Computed values

Compound  Space group  Method  Bulk modulus B_0 [GPa]
Sn₂SiGe₂  Cm  DFT-PBEsol  57
TiNb₂Mo₄Al  R3̄m  PET-OMat-S (machine-learned potential)  182
SnZrBr₆  R3̄  PET-OMat-S (machine-learned potential)  11
Ta₅Cr  Cmmm  DFT-PBEsol  212
HfTa₂Rh₃Zn₆  Cmm2  DFT-PBEsol  152
HfZr₃Ru₄Co₁₆  P4̄3m  PET-OMat-S (machine-learned potential)  187
radium telluride (RaTe)  Fm3̄m  DFT-PBEsol  30
V5Al  Cmmm  MACE-MPA-0 (machine-learned potential)  157